Calculated properties

C₆H₈N₂Te₂ (P2₁/c, no. 14), under an applied pressure of 4.5 GPa | DFT-LDA | density of states within about 0.4 eV of the Fermi level: 0.095 states/eV per atom
Sn₂As₂Se₅ (P3m1, no. 156) | PET-MAD-S 1.6 (machine-learned potential) (remark: doubtful: it includes the strain energy of another functional's geometry) | energy relative to the P-3m1 order with 29% unlike pairs: -5.370 meV/atom
Mn₂B (dimanganese boride) (I4/mcm, no. 140), under biaxial strain of -1.5% in the (001) plane | PBEsol+DMFT | largest lasting moment of a d shell in the paramagnet: 0.366 μB | largest instantaneous moment of a d shell: 1.961 μB | mass enhancement of the quasiparticles: 1.456
Pb4CdSeTe4 (I4/mmm) | DFT (PBEsol) | lowest optical phonon at the zone centre (negative if imaginary): -74.00 cm⁻¹ | onset of strong absorption (10 per μm): 1.168 eV | reflectance at 589 nm: 67.38 % | refractive index at 589 nm: 4.665 | extinction coefficient at 589 nm: 5.011 | refractive index at 193 nm: 1.412
FeNi5 (Cmmm), +1.5% uniaxial strain along [001] | r2SCAN meta-GGA | density of states within about 0.2 eV of the Fermi level: 0.697 states/eV per atom | spin polarisation near the Fermi level: -59.88 % | largest spin moment on one atom: 3.094 μB
Ti8Fe6IrPt (I4/mmm) | r2SCAN meta-GGA | density of states within about 0.4 eV of the Fermi level: 0.705 states/eV per atom | shear modulus (Hill average): 85.01 GPa | Young's modulus (Hill average): 224.6 GPa | elastic constant C11: 308.7 GPa | elastic constant C12: 146.5 GPa | elastic constant C13: 168.4 GPa
ScTlSe₂O₈ (P3̄m1, no. 164) | BLYP | volume: 18.7 Å³/atom
V₂MoSe₆ (P1̄, no. 2), ordered P1̄ structure | HSE06+D3(BJ) | density of states within about 0.4 eV of the Fermi level: 0.283 states/eV per atom